First-principles data

Ir2GeSb (space group #11) by r2SCAN meta-GGA → density 13.85 g/cm³, energy above competing phases 41 meV/atom, cohesive energy 5.46 eV/atom, states at Fermi level 0.19 per eV per atom
ordered GeTe0.25Se0.75 (space group #31) by HSE06 hybrid DFT → calculated band gap 0.88 eV
MgGa2Te4 (space group I-4), (101) surface by r2SCAN meta-GGA → surface energy 0.43 J/m2
ZrMn2Fe4Sn6 (space group #65) by r2SCAN meta-GGA → shear modulus 68 GPa, Young's modulus 167 GPa